DD-r2SCAN run on baddeleyite-type hafnium oxide, B_Hf, μ_tot(q = +1) = 2 μB, μ_tot(q = 0) = 1 μB (remark: it has rearranged away from the named sites; the same atoms are lower as another defect; such values missed their lab check) finished: ħω_eff, charge state q = +1, along the +1/0 configuration coordinate = 26 meV, relaxation energy in charge state 0, from the equilibrium geometry of charge state +1 = 1.40 eV, dimensionless Huang–Rhys coupling constant S for the defect relaxing in charge state 0 from its charge +1 geometry = 42, ħω_eff, charge state q = 0, along the +1/0 configuration coordinate = 29 meV, 0 K emission peak width (FWHM) for capture of a CBM electron by the +1 charge state = 0.55 eV
HSE06 run on InGaZnO4 (IGZO) (space group P2/m, monoclinic), Li_Zn-V_In associate, with an ordered cation distribution, In sublattice site surrounded by 6 O at 2.19 Å on average, net spin moment 1 μB when the charge is -1 and 2 μB when it is -2, in a metastable geometry when it is -1 (remark: may be a broken-symmetry spin state; one charge is never the lowest (negative U); such values missed their lab check) finished: ħω_eff, charge state q = -1, along the -1/-2 configuration coordinate = 26 meV, relaxation energy in charge state -2, from the equilibrium geometry of charge state -1 = 1.24 eV, dimensionless Huang–Rhys coupling constant S for the defect relaxing in charge state -2 from its charge -1 geometry = 35, ħω_eff, charge state q = -2, along the -1/-2 configuration coordinate = 31 meV, 0 K emission peak width (FWHM) for capture of a CBM electron by the -1 charge state = 0.51 eV